Simulation summary

With DFT-PBEsol, we obtain for the band of the O-C stretch of CH3 bonded to O (one mode per cell) at the reacting site after the step O-HfCl3* + MeOH → O-HfCl2(OMe)* + HCl (earlier: HfCl4 binds at O-H and loses Cl as HCl) on OH-terminated α-cristobalite SiO₂(101) with 4.9 single Si-OH groups per nm² (supercell cross-section 1.6 nm²) (remark: not checked against measurements; the product may have lower forms; rough, from few k-points) an I_IR per cell (in-plane, x + y) of 220 km/mol.

With B3LYP-D4/C-PCM, we obtain for the first transition state in the aqueous cleavage of the Si-Si bond of SiH(NH2)2-SiH3 (a cluster model of silicon-rich nitride) by F⁻ (3 further explicit waters, etchant at 1 mol/L, associative path; at this point: Si-F forms) a Si–Si_LG distance (LG: leaving group) of 2.343 Å, an abs(ν_imag) of 103 cm⁻¹, a forming Si–F bond distance of 2.223 Å and an entering group–reaction centre–leaving group angle of 77 °.

Calculations on the etch reaction GaF3(s) + 2 CO(g) → GaF3(CO)2(g) of bulk GaF3 (R-3c) with rev-vdW-DF2//r2SCAN+rVV10 (remark: only r2SCAN+rVV10 has a lab check's verdict) yield an overall energy of reaction per atom etched of 1.43 eV.

Calculations on the etch step F2(g) → F (on a further Si and a further Ge) + F (on a further Si), with the surface's Si-Ge parted (the first reaction of F2 near the Si-Ge dimer bond of (*GeF)(*Si)2SiF) on Si0.5Ge0.5(100)-(2×1), with one F on each dimer atom (near the site: one Ge that starts bonded to F at 1.75, Si at 2.40, Si at 2.47 and Ge at 2.44 Å, 1.22 nm² cell) with HSE06-D3(BJ)//r2SCAN+rVV10 (remark: r2SCAN+rVV10 missed its lab check on barriers; another bond may react more easily; one random arrangement of the alloy) yield an activation energy E_a with respect to the adsorbed reactant state of 0.14 eV, a barrier height relative to the separated reactants of 0.16 eV, a reverse barrier of 5.48 eV and an overall forward barrier (maximum energy rise between any two states in reaction order) of 0.16 eV.

Calculations on an O atom (bonded to 2 In and 1 Zn; to 3 In and 1 Zn without the defect; 2.49 Å from the defect) at an O vacancy (charge +2; the missing O was bonded to 1 In, 2 Ga and 1 Zn; nearest metals In at 2.2 Å, Ga at 2.3 Å, Ga at 2.3 Å, Zn at 2.4 Å and Ga at 3.2 Å) in amorphous In-Ga-Zn oxide (In:Ga:Zn = 1:2:1) with DFT-r2SCAN (remark: not checked against measurements; a learned potential made the glass; includes a lasting rearrangement of the glass; without the cell's charged background, about 0.2 eV higher per unit of positive charge; with the core hole its sign may differ) yield an initial-state O 1s core-level binding energy shift relative to the O average in the defect-free film of -0.07 eV and a ΔE_B(O 1s, initial state) with respect to the same site in the defect-free cell of 0.02 eV.

With optB86b-vdW, we obtain for monolayer GaS on a polar monolayer of CuGaP2Se6 (√3×√3 on 1×1 cells, rotated by 30°, the polar layer strained to fit, the polar layer's dipole away from GaS, which lies on its side without the Cu) (remark: not checked against measurements; the polarity is only the starting one, as the polar layer doesn't keep both) an E_VBM(GaS) − E_VBM(polar layer) of -1.148 eV and a GaS VBM vs. vacuum below the polar layer of -6.231 eV.

Calculations on a Ga atom (bonded to 4 O; 3.25 Å from the defect) at an O vacancy holding one H (charge +1; as H on metal; the missing O was bonded to 1 Ga and 3 Zn; nearest metals Zn at 1.7 Å, Zn at 2.3 Å, Zn at 2.5 Å, Zn at 2.6 Å and Ga at 3.3 Å) in amorphous Ga-Zn-O with Ga:Zn = 1:2 with DFT-r2SCAN (remark: such values missed their lab check; a learned potential made the glass; includes a lasting rearrangement of the glass) yield a gallium-71 quadrupolar coupling C_Q of -21.9 MHz and an asymmetry parameter of the nuclear quadrupole interaction of 0.48.

Calculations on adsorbed CH₃NCHCCH₂ → adsorbed CH₂CCHNCH₂ + adsorbed H on θ-CuAl₂(101) with Al/Cu termination with r2SCAN+rVV10//rev-vdW-DF2 (remark: not checked against measurements) yield a ΔE_rxn (species adsorbed separately) of 0.74 eV.

Calculations on O₃* → O₂* + O* on Rh(211) precovered with 7.5 O/nm² (cell cross-section 1.07 nm^2) with harmonic transition-state theory on optB88-vdW//rev-vdW-DF2 (remark: the same calculation in rev-vdW-DF2 missed its lab check on clean surfaces' barriers; a stray imaginary mode, so a lower structure may lie near; an adsorbed state may be short-lived; it may split as it lands; the layer rearranges into a higher form than its reference, and a lower one may exist; no saddle, as the path falls straight to the products) yield a log10 of the rate constant of the forward reaction in s⁻¹ at 200 °C of 11.9, a log10 of the rate constant of the forward reaction in s⁻¹ at 300 °C of 12.0 and a log10 of the rate constant of the forward reaction in s⁻¹ at 400 °C of 12.1.

With DFT-r2SCAN, we obtain for a rhodium atom occupying a hafnium lattice site in ordered Hf₀.₅Zr₀.₅O₂ (Pc) (total spin moment of 1 μB in the -2 charge state and 0 μB in the -3 charge state, with a metastable structure in the -3 charge state) (remark: a lower electronic state was found; such values missed their lab check) an E_rel (q = -2, from the q = -3 geometry) of 1.22 eV, a Huang–Rhys factor S for relaxation in charge state -2 from the geometry of charge state -3 of 43, an effective harmonic phonon energy of the q = -2 potential energy curve in the -2/-3 configuration coordinate diagram of 23 meV, an E_rel (q = -3, from the q = -2 geometry) of 1.20 eV, a Huang–Rhys factor S for relaxation in charge state -3 from the geometry of charge state -2 of 33 and an effective harmonic phonon energy of the q = -3 potential energy curve in the -2/-3 configuration coordinate diagram of 31 meV.

With rev-vdW-DF2, we obtain for an ordered monolayer of the phosphonic acid C8H19O3P (R-PO(OH)2 → RPO3H* + H*, R = octyl, H* on a surface anion) on bare (010) facet of the β polymorph of Ga₂O₃ (grafting density 4.37 molecules/nm², 3 per simulation cell) (remark: this kind of calculation missed its lab check; protons moved, so the layer isn't quite the equation's product) a coating thickness t (highest atom of the surface before coating to highest atom of the monolayer, H ignored) of 10.9 Å.

With DFT-r2SCAN, we obtain for an O atom (bonded to 4 In; to 3 In without the defect; 3.44 Å from the defect) at an O vacancy holding one H (charge -1; as H on metal; the missing O was bonded to 3 In and 1 Zn; nearest metals In at 2.1 Å, In at 2.1 Å, Zn at 2.2 Å, In at 2.6 Å and Zn at 3.7 Å) in amorphous phase of In-Ga-Zn-O with 10:1:1 cation stoichiometry (remark: such values missed their lab check; a learned potential made the glass; it may ionize in a larger cell; metals trap two of the electrons, and in HSE06 such forms are almost never as stable as charge +1) a ¹⁷O quadrupolar coupling constant C_Q of 4.30 MHz and an asymmetry parameter of the nuclear quadrupole interaction of 0.29.

With TASK on r2SCAN+rVV10 geometries, we obtain for 2H-MoS2 (P63/mmc) with P on 1.56% of the S sites (5.8×10²⁰ cm⁻³) (bulk layered crystal, periodic array of neutral dopants, at the undoped r2SCAN+rVV10 lattice, no spin-orbit coupling) (remark: not checked against measurements) an E_VBM − E_F (pristine host, rigid bands, equal hole concentration) of 0.335 eV and a DOS(E_F) of the pristine host under equivalent rigid-band hole doping of 2.8e+21 per eV per cm³.

Calculations on an O atom (bonded to 1 In, 1 Ga and 2 Zn; 3.13 Å from the defect) at an O vacancy holding two H (charge +2; as one H on metal and a hydroxyl; the missing O was bonded to 1 In and 2 Ga; nearest metals Ga at 1.8 Å, In at 2.2 Å, Ga at 2.5 Å, Ga at 3.4 Å and Ga at 3.8 Å) in amorphous phase of In-Ga-Zn-O with 2:3:1 cation stoichiometry with DFT-r2SCAN (remark: such values missed their lab check; a learned potential made the glass; the sign means little, as η is near 1) yield a ¹⁷O quadrupolar coupling constant C_Q of 2.09 MHz and an asymmetry parameter of the nuclear quadrupole interaction of 0.98.

Calculations on a surface N atom (bonded to 2 Si, and to Si of the adsorbate; level with the adsorbate-free surface's top heavy atom; one of 2 alike) beside reacted SiCl4 (split into Cl2Si (on N) and 2 × Cl (on Si)) on pristine (101̄0) facet of β-phase Si₃N₄ (adsorbate coverage of 0.76 per nm²) with r2SCAN+rVV10 (remark: other products may be lower) yield a shortest N-Si bond distance of 1.74 Å, a largest bonded N–Si distance of 1.75 Å and a N–Si(ads) bond length of 1.73 Å.

With RPBE on rescaled r2SCAN geometries, we obtain for phosphorus in an interstitial position in Ti₂N (P4₂/mnm) (P pushes one N aside and takes its lattice position, PH₃/H₂ atmosphere at 1 bar of each gas, barring compound formation) (remark: not checked against measurements; the lowest interstitial has a host atom off its site, which may take a high barrier to reach; in the undisturbed crystal it would dissolve less, bind to vacancies more strongly and perhaps move faster) a common logarithm of the equilibrium P-to-host atom ratio in solid solution at 100 °C of -10.0, a common logarithm of the equilibrium P-to-host atom ratio in solid solution at 400 °C of -5.2 and a common logarithm of the equilibrium P-to-host atom ratio in solid solution at 800 °C of -2.8.

Calculations on a complex of lithium in an interstitial position and a nitrogen atom occupying an oxygen lattice site in wurtzite ZnO (charge 0, Cs symmetry, local vibrational mode: the 3rd highest of 6, mainly a stretch of Zn-N) with PBEsol at r2SCAN's lattice (remark: its lab check passed, but had no case like this; may lie within the host's longitudinal optical band) yield a harmonic vibrational wavenumber of 591 cm⁻¹.

Calculations on a niobium atom occupying an aluminum lattice site in Al₂MgO₄ spinel (Fd3̄m) with DD-RSH-CAM yield an emission FWHM at 300 K for electron capture in charge state +2 of 0.85 eV.

Calculations on the aqueous cleavage of the Si-O bond of Si(OH)3-OSi(CH3)3 (a cluster model of a silylated oxide or low-k film) by H3PO4 (3 further explicit waters, etchant at 1 mol/L, associative path) with ωB97M-V/SMD//B3LYP-D4 (remark: this method missed its lab check; the change with temperature is unreliable) yield a Δ‡G at 80 °C (greatest increase from the reactants or any preceding local minimum) of 91.3 kJ/mol, a log₁₀(k_TST/s⁻¹) per bond (80 °C, [etchant] = 1 M) of -0.6, a Δ‡G at 160 °C (greatest increase from the reactants or any preceding local minimum) of 110.2 kJ/mol and a log₁₀(k_TST/s⁻¹) per bond (160 °C, [etchant] = 1 M) of -0.3.

With r2SCAN with semicore states, we obtain for a Ga atom (bonded to 5 O at 1.88 to 2.06 Å) in amorphous In-Ga-O with In:Ga = 2:1 (quenched sample no. 8, free of defects) (remark: such values missed their lab check; a learned potential made the glass) a gallium-71 quadrupolar coupling C_Q of -19.8 MHz.

With harmonic transition-state theory on RPBE//rev-vdW-DF2, we obtain for the reaction Si2Cl6* → SiCl2SiCl3* + Cl* on Si-terminated C54-TiSi2(111) precovered with 1.7 C6H6 per nm² (1.82 nm² cell) (remark: may be too fast, as any rise to the separated fragments isn't counted) a decadic logarithm of the reactive sticking coefficient at 300 °C in the absence of blocking by the layer of -16.2.

With RPBE//rev-vdW-DF2, we obtain for Ir(100) with adsorbed CHC(CF₃)(O)O (remark: the same calculation in rev-vdW-DF2 missed its lab check) a ΔE_form (ref. CH₄(g), H₂O(g), HF(g), H₂(g)) of 7.16 eV.

With DFT-r2SCAN, we obtain for an O atom (bonded to 2 In and 2 Zn; 2.81 Å from the defect) at an O vacancy holding one H (charge -1; as H on metal; the missing O was bonded to 2 In and 2 Zn; nearest metals Zn at 1.8 Å, In at 1.9 Å, In at 1.9 Å, Zn at 2.5 Å and Zn at 3.1 Å) in amorphous phase of In-Ga-Zn-O with 5:1:6 cation stoichiometry (remark: not checked against measurements; a learned potential made the glass; the structure isn't a minimum in HSE06; metals trap two of the electrons, and in HSE06 such forms are almost never as stable as charge +1; without the cell's charged background, about 0.2 eV higher per unit of positive charge; with the core hole its sign may differ) an initial-state O 1s core-level binding energy shift relative to the O average in the defect-free film of 0.53 eV and a ΔE_B(O 1s, initial state) with respect to the same site in the defect-free cell of -0.13 eV.

Calculations on SiH₂Cl₂_ad on the CoSi(100) facet terminated by both Co and Si and already bearing PF₃ at a surface density of 4.3 nm⁻² (cell cross-section 1.17 nm^2) with r2SCAN+rVV10//rev-vdW-DF2 (remark: the same calculation in rev-vdW-DF2 missed its lab check on clean surfaces; an adsorbed state may be short-lived; it may split as it lands; the slab's lower magnetic state isn't used) yield a coverage-induced change in adsorption energy from the clean surface (positive if weaker) of 0.73 eV.